Simulation summary

compound, space group, theory, effective mass of electrons [m_0]
orthorhombic Ba₄HfSnO₈, Cmmm, PBEsol, 0.51
orthorhombic MgCd₂Zn₂S₅, Imm2, BLYP, 0.16